DFT results

Calculations on CdBe4S2Se3 in I-4m2 with PBEsol yield a computed smallest direct gap of 2.041 eV. Calculations on NaHSe in Cc with HSE06 yield a computed smallest direct gap of 3.692 eV and a median energy of the optical transitions of 7.894 eV. With PBEsol, we obtain for ZnTiCl₆ in R3̄ a computed smallest direct gap of 1.947 eV. With HSE06, we obtain for Pb₂NbIrO₆ in Fm3̄m a computed smallest direct gap of 2.086 eV. Calculations on Li₂PtH₆ in Fm3̄m (uniaxial strain ∥ [110]: -1%) with DD-RSH-CAM yield a computed smallest direct gap of 6.314 eV. Calculations on GeSb₆S₁₀ in R3̄m (biaxial ε∥ = +3%, (0001) plane) with LDA (remark: doubtful: the gap is so narrow that the bands may be crossed or inverted) yield a computed smallest direct gap of 0.261 eV. With HSE06, we obtain for Ba₂AgSbO₆ in I4/m (uniaxial strain ∥ [001]: -1.2%) (remark: doubtful: the k-points may have missed a band edge, or a crossing of bands) a computed smallest direct gap of 2.191 eV. Calculations on Al₂B₂P₃N in P3m1 with HSE06 (remark: doubtful) yield a computed smallest direct gap of 0.308 eV. Calculations on Rb₂SrCaAsP in Pm ([100] axis strained by +3%, remaining dimensions unchanged) with HSE06 yield a computed smallest direct gap of 1.858 eV, a hole mass (harmonic mean over directions) of 1.213 m_e, an energy relative to the unstrained cell of 3.253 meV/atom and a uniaxial stress, positive in tension of 0.982 GPa. With HSE06, we obtain for BaAg₂SnSe₃Te in P1 a computed smallest direct gap of 1.175 eV. Calculations on In₃Al₃P₄As₂ in P3m1 (biaxial ε∥ = +2%, (0001) plane) with HSE06 yield a computed smallest direct gap of 1.705 eV and a hole mass (harmonic mean over directions) of 0.282 m_e. With HSE06, we obtain for YAgSSe in P21 (at 2 GPa) a computed smallest direct gap of 1.936 eV.